DFT results

Measurements on unstrained AlN (zincblende, F-43m) find a band gap of 5.34 eV. At the HSEsol level, zinc blende aluminum nitride (-3% uniaxial strain along [110]) shows a theoretical band-gap energy of 4.26 eV.

In experiments on YGa2 (C32, P6/mmm), the band gap is 0 eV (a metal, no gap). At the HSE level, YGa2 in Cmcm shows a theoretical band-gap energy of 0.00 eV.

At the HSE level, AgAlSnS4 in I-4 (on the lattice of AgAlSnSe4) shows a theoretical band-gap energy of 2.46 eV.

At the HSE level, TiZr3Mo2C3 in P3m1 shows a theoretical band-gap energy of 0.00 eV.

According to GGA-PBEsol, Cu2GaAlS4 in I-4 has a theoretical band-gap energy of 1.23 eV.

At the HSE level, CaZnSi in I41md shows a theoretical band-gap energy of 0.00 eV.

According to BEEF-vdW, NbWC in P3m1 has a theoretical band-gap energy of 0.00 eV.

At the HSE level, CdSn2O2Br2 in C2/m shows a theoretical band-gap energy of 2.77 eV.

At the TASK level, ordered BaAs0.25P2.75 in P1 shows a theoretical band-gap energy of 2.11 eV.

According to HSE, TiTaNb2 in F-43m has a theoretical band-gap energy of 0.00 eV.

According to PBEsol+DMFT, HgTiO3 (mercury titanate) in R-3 has a theoretical band-gap energy of 2.82 eV.

At the GGA-PBEsol level, HfAuCoZn in F-43m (remark: not the ground state) shows a theoretical band-gap energy of 0.00 eV.

According to AM05, PbCd2SeTe2 in Cm has a theoretical band-gap energy of 1.25 eV.

At the HSE12 level, Nb3Mo4Cu in I4/mmm shows a theoretical band-gap energy of 0.00 eV.

According to DD-RSH-CAM, POFCl2 in P21/c (at 8 GPa) has a theoretical band-gap energy of 9.45 eV.

When unstrained Mg3N2 (anti-bixbyite, Ia-3) is measured, the band gap is 2.8 eV. According to DD-PBE0, Mg3N2 (magnesium nitride) in R-3c (-1% uniaxial strain along [0001]) has a theoretical band-gap energy of 2.43 eV.

At the HSE03 level, FrOsF6 in R-3m shows a theoretical band-gap energy of 3.42 eV.

Experimentally, unstrained V2O3 (phase not stated) has a band gap of 0.6 eV (approximate, insulating phase below about 150 K). At the HSE level, corundum-type vanadium(III) oxide (+2.4% uniaxial strain along [0001]) (remark: doubtful) shows a theoretical band-gap energy of 1.04 eV.

According to HISS, InAl4As4Sb in I-4m2 (on the lattice of GaAl4As4Sb) has a theoretical band-gap energy of 2.03 eV.

According to PBEsol+SOC, HfFeIrGa in F-43m has a theoretical band-gap energy of 0.00 eV.

According to HSE, BaAuGe in P63/mmc has a theoretical band-gap energy of 0.00 eV.

According to HSE, Ti2W in I4/mmm (-3% biaxial strain in the (001) plane) has a theoretical band-gap energy of 0.00 eV.

According to vdW-DF2, Sn2Hg2STe2Se in Pm (remark: doubtful: it relaxed to a cell whose proportions differ from the given one's by over 8%) has a theoretical band-gap energy of 0.00 eV.

According to HISS, Cs3Rb2LiSb2 in R-3m has a theoretical band-gap energy of 1.59 eV.

At the HSE level, CsRbP2F8 in C2 (on the lattice of CsRbAs2F8) shows a theoretical band-gap energy of 6.11 eV.

At the GGA-PBEsol level, AgPb2Br5 in C2/c (at 1.5 GPa) shows a theoretical band-gap energy of 1.74 eV.

According to HSE06+D3(BJ), Sn2ZrS4Se2 in P3m1 has a theoretical band-gap energy of 1.23 eV.

Experiment gives LaZnAsO (P4/nmm) an optical gap of 1.5 eV (direct allowed; weak absorption tail below 3 eV, assigned with bulk data and calculations, optical absorption). At the DD-PBE0 level, ZrCuSiAs-type LaZnAsO in P4/nmm shows a theoretical band-gap energy of 1.19 eV.

At the PBEsol+DMFT level, MoN2 (molybdenum dinitride) in P-6m2 (at 10 GPa) shows a theoretical band-gap energy of 1.10 eV.

At the HSE level, BaY2O3 in C2/m shows a theoretical band-gap energy of 0.00 eV.

According to evGW0@r2SCAN, AlB3N4 in P-4m2 (-1.5% uniaxial strain along [110]) has a theoretical band-gap energy of 4.80 eV.

At the HSE level, Ag2ZnHfTe4 in I-42m shows a theoretical band-gap energy of 1.33 eV.